Computed values

CGe8Si3 [P3m1] / DFT (r2SCAN) / lowest optical phonon at the zone centre (negative if imaginary): 44.69 cm⁻¹
Cs2LaAgI6 [P-3m1] / r²SCAN+D4 / volume: 44.9 Å³ per atom
ScTaO4 (scandium tantalum oxide) [I-4m2] / MACE-MPA-0 (machine-learned potential) / volume: 13.5 Å³ per atom
CdZn2S3 (cadmium zinc sulfide) [Cc] / hybrid DFT (HSE06) / theoretical band gap: 2.77 eV